{"formula": "SrPtGa2", "sg": "Cmcm", "xc": "r²SCAN", "shear modulus of elasticity [GPa]": 29.1, "Young's modulus of elasticity [GPa]": 77.5, "lateral contraction ratio ν": 0.33, "ρ_calc [g/cm3]": 8.02, "K [GPa]": 75.3, "A^U": 0.47}